Calculated properties

When A15 V$_{3}$Au is calculated with DFT-PBEsol, the ν$_{H}$ is 0.340, the polycrystalline longitudinal sound velocity is 5.477 km/s, the v$_{t}$ (polycrystal) is 2.699 km/s and the Debye temperature (elastic) is 375.3 K.